Calculations on TiPtAuCu (I-4m2, #119) with r2SCAN+SOC (remark: doubtful: the average over energy may be far from the value at the Fermi level itself, and can even change the other way) yield a density of states within about 0.2 eV of the Fermi level of 0.527 states/eV per atom.